First-principles data

According to r2SCAN+D3(BJ), rhombohedral TaS₂ [R3̄m] (uniaxial [11̄00] strain of -2.4%) has a length of lattice vector a of 3.307 Å, a c lattice constant of 18.19 Å, a density of 6.983 g/cc, an average nearest-neighbor distance of 2.450 Å, a shortest center-to-vertex distance in the S coordination polyhedron of 2.450 Å and a distance from sulfur to the furthest atom in its first coordination sphere of 2.462 Å. As measured, unstrained TaS2 (hexagonal) has a density of 6.86 g/cm³ (298 K).
At the HSE06 hybrid DFT level, rhombohedral Al₅In₂Sb₄As₃ [R3m] (at a pressure of 3 GPa) shows a length of lattice vector a of 4.236 Å, a c lattice constant of 72.52 Å, a density of 4.758 g/cc, an average nearest-neighbor distance of 2.530 Å, a shortest center-to-vertex distance in the Sb coordination polyhedron of 2.607 Å and a distance from antimony to the furthest atom in its first coordination sphere of 2.778 Å.
At the r2SCAN meta-GGA level, orthorhombic Cs₃FrBr₄ [Cmmm] (ε_biax = -0.75% in the (010) plane) shows a length of lattice vector a of 10.32 Å, a lattice constant b of 14.74 Å, a c lattice constant of 5.163 Å, a density of 3.978 g/cc, an average nearest-neighbor distance of 3.643 Å and a shortest center-to-vertex distance in the Fr coordination polyhedron of 3.682 Å.
According to r2SCAN meta-GGA, Ba3P2O2Se6 [P-3m1] (+1.5% biaxial strain in the (0001) plane) has a length of lattice vector a of 7.385 Å, a c lattice constant of 7.927 Å, a density of 4.345 g/cc, an average nearest-neighbor distance of 2.137 Å, a shortest center-to-vertex distance in the O coordination polyhedron of 1.514 Å and a distance from oxygen to the furthest atom in its first coordination sphere of 1.514 Å.
According to r2SCAN meta-GGA, orthorhombic Zn₄BeSe₃Te₂ [Imm2] (uniaxial [010] strain of -1.5%) has a length of lattice vector a of 4.066 Å, a lattice constant b of 4.014 Å, a c lattice constant of 28.98 Å, a density of 5.355 g/cc, an average nearest-neighbor distance of 2.460 Å and a shortest center-to-vertex distance in the Zn coordination polyhedron of 2.455 Å.
According to HSE06 hybrid DFT, Cs3AgBr2 [I4/mmm] has a length of lattice vector a of 5.287 Å, a c lattice constant of 22.47 Å, a density of 3.524 g/cc and an average nearest-neighbor distance of 3.679 Å.
At the HSE06 hybrid DFT level, rhombohedral La₄Ba₂SO₇ [R3m] shows a length of lattice vector a of 7.548 Å, a c lattice constant of 18.31 Å, a density of 5.372 g/cc, an average nearest-neighbor distance of 2.477 Å, a shortest center-to-vertex distance in the La coordination polyhedron of 2.413 Å and a distance from lanthanum to the furthest atom in its first coordination sphere of 2.563 Å.
At the r2SCAN meta-GGA level, monoclinic Pd₆VTiSc₄ [C2/m] (remark: doubtful) shows a length of lattice vector a of 8.968 Å, a lattice constant b of 6.709 Å, a c lattice constant of 7.156 Å, a density of 7.434 g/cc, an average nearest-neighbor distance of 2.734 Å and a β (conventional cell) of 107.9 deg.
According to r2SCAN meta-GGA, rhombohedral CuRb₂Cs₃Sb₂ [R3̄m] has a length of lattice vector a of 6.353 Å, a c lattice constant of 29.02 Å, a density of 4.307 g/cc, an average nearest-neighbor distance of 3.301 Å, a shortest center-to-vertex distance in the Cs coordination polyhedron of 3.738 Å and a distance from cesium to the furthest atom in its first coordination sphere of 4.554 Å.
At the r2SCAN meta-GGA level, AlB2-type WB2 [P6/mmm] shows a length of lattice vector a of 3.001 Å, a c lattice constant of 3.363 Å, a density of 13.00 g/cc, an average nearest-neighbor distance of 1.960 Å and an average bond length from W to its 12 closest atoms of 2.415 Å. In experiments on WB2 (P6/mmm), a = 3.02, c = 3.05 Å (AlB2 type). In experiments on WB2 (hexagonal), the density is 12.75 g/cm³.
According to r2SCAN meta-GGA, tetragonal NiPdHf [I4mm] has a length of lattice vector a of 3.291 Å, a c lattice constant of 8.523 Å, a density of 12.36 g/cc and an average nearest-neighbor distance of 2.693 Å.
According to HSE06 hybrid DFT, monoclinic PtSrBaO₃ [C2/m] has a length of lattice vector a of 13.53 Å, a lattice constant b of 4.004 Å, a c lattice constant of 7.529 Å, a density of 7.932 g/cc, an average nearest-neighbor distance of 2.204 Å and a β (conventional cell) of 106.1 deg.
At the r2SCAN meta-GGA level, monoclinic PdTlRbF₃Br [Pm] (ε_biax = +1% in the (001) plane) shows a length of lattice vector a of 6.465 Å, a lattice constant b of 3.892 Å, a c lattice constant of 6.483 Å, a density of 5.585 g/cc, an average nearest-neighbor distance of 2.286 Å and a shortest center-to-vertex distance in the Rb coordination polyhedron of 2.815 Å.
At the r2SCAN meta-GGA level, orthorhombic ordered In₀.₂₅Al₀.₇₅N [Amm2] shows a length of lattice vector a of 3.192 Å, a lattice constant b of 6.420 Å, a c lattice constant of 9.076 Å, a density of 4.495 g/cc, an average nearest-neighbor distance of 1.917 Å and a shortest center-to-vertex distance in the Al coordination polyhedron of 1.852 Å.
According to r2SCAN meta-GGA, rhombohedral Zn₂IrSr [R3m] (ε_biax = -4.5% in the (0001) plane) has a length of lattice vector a of 4.160 Å, a c lattice constant of 16.68 Å, a density of 8.183 g/cc, an average nearest-neighbor distance of 2.648 Å, a shortest center-to-vertex distance in the Sr coordination polyhedron of 3.221 Å and a distance from strontium to the furthest atom in its first coordination sphere of 3.352 Å.
At the HSE06 hybrid DFT level, rhombohedral Bi₃GaAl₂Rb₃H₃ [R3] (uniaxial [11̄00] strain of +1%) shows a length of lattice vector a of 7.869 Å, a c lattice constant of 19.20 Å, a density of 4.920 g/cc, an average nearest-neighbor distance of 2.215 Å and an average lateral strain of -0.292 %.